1. SiHI2 adsorbed on Si-terminated NbSi2(10-12) precovered with 9.1 Cl per nm², 1.53 nm² cell: rev-vdW-DF2 (remark: the surface itself rearranges; the layer rearranges into a higher form than its reference, and a lower one may exist; the layer has a lower arrangement that the search missed; the search may have missed a lower arrangement of the layer; may include a further rebuilding of the surface) net Bader charge of the adsorbate 0.01 e, adsorption-induced work function change 0.19 eV, highest unscaled harmonic adsorbate frequency ω_max 2153 cm-1
2. chd adsorbed on Ru(0001) precovered with 1.9 chd per nm², 1.59 nm² cell, chd: 1,3-cyclohexadiene: rev-vdW-DF2 net Bader charge of the adsorbate -0.44 e, adsorption-induced work function change -0.19 eV, highest unscaled harmonic adsorbate frequency ω_max 3029 cm-1
3. TiCl4 on H-covered, Si-terminated TiSi2(111) (C54 phase, H coverage 17.6 nm⁻²), 1.36 nm² cell: rev-vdW-DF2 (remark: the surface itself rearranges; the layer has a lower arrangement that the search missed; the search may have missed a lower arrangement of the layer; may include a further rebuilding of the surface) net Bader charge of the adsorbate -0.11 e, adsorption-induced work function change 0.43 eV, highest unscaled harmonic adsorbate frequency ω_max 462 cm-1
4. O3 adsorbed on GaN(0001), with three Cl for every four top Ga atoms, coverage 0.95 per nm², intact: r2SCAN+rVV10 (remark: distant slab atoms move, so it may depend on the cell's size; the slab has an unscreened polarization field; at best metastable, as a reacted form is lower in r2SCAN+rVV10) net Bader charge of the adsorbate -0.22 e, ΔE_vac on adsorption 0.01 eV
5. IrH(PF3)4 adsorbed on Ir(111) precovered with 5.6 NH per nm², 1.61 nm² cell: rev-vdW-DF2 (remark: the layer has a lower arrangement that the search missed; the search may have missed a lower arrangement of the layer) net Bader charge of the adsorbate -0.10 e, adsorption-induced work function change 0.13 eV, highest unscaled harmonic adsorbate frequency ω_max 1940 cm-1
6. SiH3SiH2SiH2 adsorbed on Si-terminated tetragonal MoSi2(112) precovered with 1.8 C6H6 per nm², 1.65 nm² cell: rev-vdW-DF2 (remark: an adsorbed state may be short-lived) net Bader charge of the adsorbate -0.10 e, adsorption-induced work function change 0.12 eV, highest unscaled harmonic adsorbate frequency ω_max 2152 cm-1
7. Ni(dmap) adsorbed on Ni/Si-terminated NiSi(111) precovered with 13.0 Si per nm², 1.54 nm² cell, dmap: 1-dimethylamino-2-propoxide: rev-vdW-DF2 (remark: the surface itself rearranges; the search may have missed a lower arrangement of the layer) net Bader charge of the adsorbate -1.05 e, adsorption-induced work function change -0.77 eV, highest unscaled harmonic adsorbate frequency ω_max 3043 cm-1
8. Si2Cl6 adsorbed on Co/Si-terminated CoSi(100) precovered with 1.9 (EtCp) per nm², 1.56 nm² cell: rev-vdW-DF2 net Bader charge of the adsorbate -0.76 e, adsorption-induced work function change 0.65 eV, highest unscaled harmonic adsorbate frequency ω_max 552 cm-1
9. MoF6 adsorbed on the Mo(110) surface precovered with 5.3 × 10^14 CO/cm², 1.12 nm² cell: rev-vdW-DF2 (remark: the layer rearranges into a higher form than its reference, and a lower one may exist; an adsorbed state may be short-lived) net Bader charge of the adsorbate -1.08 e, adsorption-induced work function change 0.49 eV, highest unscaled harmonic adsorbate frequency ω_max 676 cm-1
10. cyclo[C(CH3)(CHC(CH3)(O))OSi] adsorbed on Rh(100): rev-vdW-DF2 net Bader charge of the adsorbate 0.32 e, adsorption-induced work function change at a coverage of one adsorbate per 1.16 nm² -0.45 eV, highest unscaled harmonic adsorbate frequency ω_max 3044 cm-1
11. SiH2I(ads) on TaSi2(10-12) (Si-term., 7.9 CH3O/nm² preadsorbed), 1.53 nm² cell: rev-vdW-DF2 (remark: the surface itself rearranges; the layer rearranges into a higher form than its reference, and a lower one may exist; the layer has a lower arrangement that the search missed; the search may have missed a lower arrangement of the layer; may include a further rebuilding of the surface) net Bader charge of the adsorbate -0.55 e, adsorption-induced work function change 0.70 eV, highest unscaled harmonic adsorbate frequency ω_max 2093 cm-1
12. Zr(CH2)(CH3) adsorbate on D0₂₃-type ZrAl3(110), Al termination: rev-vdW-DF2 net Bader charge of the adsorbate -1.10 e, adsorption-induced work function change at a coverage of one adsorbate per 1.47 nm² -0.48 eV, highest unscaled harmonic adsorbate frequency ω_max 2990 cm-1
13. SiH2(NHtBu)2 adsorbed on bare Si0.5Ge0.5(100), with buckled dimers (p(2×2)), coverage 0.41 per nm², intact: r2SCAN+rVV10 (remark: one random arrangement of the alloy; at best metastable, as a reacted form is lower in r2SCAN+rVV10) net Bader charge of the adsorbate -0.07 e, ΔE_vac on adsorption -0.82 eV
14. C2H5OH* on an otherwise adsorbate-free Nb(110) facet, coverage 0.81 per nm², intact: r2SCAN+rVV10 (remark: at best metastable, as a reacted form is lower in r2SCAN+rVV10) net Bader charge of the adsorbate -0.09 e, work function change upon adsorption -0.85 eV
15. SiH3SiHSiH3 adsorbed on Ru/Si-terminated CsCl-type RuSi(110) precovered with 3.1 PF3 per nm², 0.97 nm² cell: rev-vdW-DF2 (remark: an adsorbate has partly split; an adsorbed state may be short-lived) net Bader charge of the adsorbate 0.47 e, adsorption-induced work function change -0.07 eV, highest unscaled harmonic adsorbate frequency ω_max 2182 cm-1
16. Pt(CH3)3Cp adsorbed on Si-terminated PtSi(011) (axes b < a < c) precovered with 3.8 N(CH3)2 per nm², 1.58 nm² cell: rev-vdW-DF2 net Bader charge of the adsorbate -0.01 e, adsorption-induced work function change 0.13 eV, highest unscaled harmonic adsorbate frequency ω_max 3160 cm-1